Simulation summary

orthorhombic Sn₃GeO₈ [Immm, #71], (011) facet by r2SCAN -> surface energy γ 1.35 J/m²
tetragonal CaBe₂Ge₂ (calcium beryllium germanide) [P4/nmm, #129], (100) facet by r2SCAN -> surface energy γ 0.98 J/m²
BiPtO [P4/nmm], (101) surface by r2SCAN -> surface energy γ 0.41 J/m²
tetragonal La₃Ti₄Si₂N₁₁ [P4bm, #100], (110) facet by r2SCAN -> surface energy γ 1.73 J/m²